{"formula": "monoclinic YScO2(O2)", "sg": "Cm, #8", "xc": "r²SCAN", "switching barrier upper bound [meV/atom]": 173, "polar well depth upper bound [meV/atom]": 89.5, "non-polar reference's energy above the crystal [meV/atom]": 89.5}
{"formula": "rock-salt CaTe", "sg": "Fm-3m", "case": "electrons", "xc": "HSE06 with spin–orbit coupling", "Seebeck coefficient at 900 K (doping 1e+18 per cm³) [μV/K]": -621, "Seebeck coefficient at 900 K (doping 1e+19 per cm³) [μV/K]": -424, "Seebeck coefficient at 900 K (doping 1e+20 per cm³) [μV/K]": -232, "Seebeck coefficient at 900 K (doping 1e+21 per cm³) [μV/K]": -81}